DFT results

formula, space group, theory, reflectance (450 nm) [%], reflectance (550 nm) [%], reflectance (633 nm) [%], reflectance (650 nm) [%]
NiP4Ru, No. 10, r²SCAN, 50, 48, 45, 44
Ga2Y5Zn, No. 140, r²SCAN, 34, 53, 64, 65
CaPdPt2Si2, No. 164, r²SCAN, 51, 62, 65, 64
Te3Zr2, No. 12, r2SCAN+rVV10, 35, 37, 39, 39
Au3CuGa4Sr2, No. 115, r²SCAN, 65, 68, 69, 69
Ag4Mg5Pd, No. 123, r²SCAN, 75, 72, 73, 75
Ti3Pt4, R-3, r²SCAN, 51, 52, 53, 54
AgPd2Te6, No. 12, r2SCAN+rVV10, 56, 56, 56, 56
Ca3Cu7Ge4, No. 44, r²SCAN, 52, 51, 54, 55
Ca2Pt3Ga5, Ibam, r²SCAN, 44, 52, 56, 57
As2La2OSc2, No. 139, r²SCAN, 30, 21, 42, 46
Mg4Pd15Te, No. 123, r²SCAN, 60, 61, 59, 60
PtRu3, No. 187, r²SCAN, 73, 71, 71, 72
MgHfIrPt, I-4m2, r²SCAN, 41, 53, 66, 67
OSn2Zr6, No. 128, r²SCAN, 46, 48, 53, 54
GaGe2Mg2Y, No. 26, r²SCAN, 60, 57, 56, 56